Calculated properties

## Co2Fe2NiPt (010) (space group Amm2, orthorhombic), film thickness 5.5 Å
PBEsol results
density of states within about 0.2 eV of the Fermi level: 1.127 states/eV per atom
spin polarisation near the Fermi level: -69.83 %
largest spin moment on one atom: 2.978 μB

## Th2SiGeO8 (space group I-4m2), In substituting for Ge, 1 in 4
r2SCAN+D3(BJ)-ATM results
remark: doubtful: it includes the strain energy of another functional's geometry
substitution energy: 3.7 eV

## CoGeNiSi (space group P21/m, monoclinic)
SevenNet-l3i5 (machine-learned potential) results
bulk modulus: 168 GPa

## InGaAl2Sb4 (space group Cm), (010) surface, 6.6 Å film
PBE+D3 results
ionization energy: 4.6 eV

## BaCaSi4 (space group C2221)
PET-MAD-S 1.6 (machine-learned potential) results
lowest optical phonon at the zone centre (negative if imaginary): 70.44 cm⁻¹

## Ga4Ti2Y (101) (space group I4/mmm, tetragonal), film thickness 12.5 Å
optB88-vdW results
work function: 4.4 eV

## CuPt-ordered Ga2PAs (space group R3m), (11-20) surface, 6.0 Å film
PBE results
ionization energy: 5.2 eV

## AlInS3 (space group R3c, rhombohedral)
MACE-MPA-0 (machine-learned potential) results
formation energy: -0.7 eV/atom

## Cd4S3Se (space group P-43m, cubic)
Stillinger-Weber (force field) results
energy of mixing from CdS and CdSe in the F-43m structure: 4.061 meV/atom

## AlBa2Sb (010) (space group Amm2, orthorhombic), film thickness 10.5 Å
PBE results
surface energy: 0.6 J/m2

## tetragonal SrTiO3 (space group I4/mcm)
PBEsol results
remark: doubtful
hole mass (harmonic mean over directions): 1.512 m_e

## MnRb2S2 (space group Ibam, orthorhombic), neutral manganese-site vacancy (V_Mn), 30-site supercell
r2SCAN+rVV10 results
remark: not the ground state
net spin moment of the cell: 23 μB
largest spin moment on one atom: 4.129 μB